Calculations on Ac4Mg2NNi2O11 [P4/mmm] (middle dopant–dopant configuration) with HSE06 (remark: doubtful: it includes the strain energy of another functional's geometry) yield an energy change ΔE on forming the pair from isolated defects of -0.089 eV.

Calculations on CuGa7Te9 [P1] (closely spaced impurity pair) with BEEF-vdW (remark: doubtful: it includes the strain energy of another functional's geometry) yield an energy change ΔE on forming the pair from isolated defects of -2.151 eV.

With r2SCAN+rVV10, we obtain for In2K4O7PSc2 [Cm] (closely spaced impurity pair) an energy change ΔE on forming the pair from isolated defects of -1.978 eV.

With mBEEF, we obtain for B15Mg4Ni [P1] (far configuration) (remark: doubtful: it includes the strain energy of another functional's geometry) an energy change ΔE on forming the pair from isolated defects of -1.219 eV.

Calculations on F16La3Na3O2Sr3 [P1] (closely spaced impurity pair) with MS1 (remark: doubtful: it includes the strain energy of another functional's geometry) yield an energy change ΔE on forming the pair from isolated defects of -1.330 eV.

Calculations on SrMo8C9 [R3m] (far pair) with HSE06 (remark: doubtful: it includes the strain energy of another functional's geometry) yield an energy change ΔE on forming the pair from isolated defects of -0.885 eV.

Calculations on Ge4Mg7Pb [Cm] (far configuration) with GGA-PBEsol (remark: doubtful: the cells may differ in a second way, such as a distortion that only some of them made, so their differences needn't come from the stated change) yield an energy change ΔE on forming the pair from isolated defects of -0.733 eV.

Calculations on Ga6HfO2Zr9 [C2/m] (middle dopant–dopant configuration) with optPBE-vdW (remark: doubtful: it includes the strain energy of another functional's geometry) yield an energy change ΔE on forming the pair from isolated defects of 0.012 eV.